Simulation summary

Compound	Case	Functional	on-site force constant of Y along the softest direction [eV/Å²]	Middle eigenvalue of the on-site force-constant matrix of Y [eV/Å²]	on-site force constant of Y along the stiffest direction [eV/Å²]
InN (indium nitride)	Y atom occupying an In lattice site (Y$_{In}$), neutral charge state	HSE06 hybrid DFT	14.9	17.2	17.2